trigonal Mn2AgK3Br8 (space group P-3m1); r²SCAN+U+rVV10; electron effective mass in the ab plane 0.44 m_e; c-axis electron effective mass 0.56 m_e
Ag2GeTeO6 (space group R3); r²SCAN; electron effective mass in the ab plane 0.28 m_e; c-axis electron effective mass 0.30 m_e
trigonal PuTl2Br6 (space group P-31m); r²SCAN+rVV10; c-axis electron effective mass 11 m_e
monoclinic Sc2MnSe4 (space group C2/m); r²SCAN; b-axis electron effective mass 0.36 m_e; me* at 5° from c 1.3 m_e; conduction-band effective mass 5° off the bc-plane normal 2.9 m_e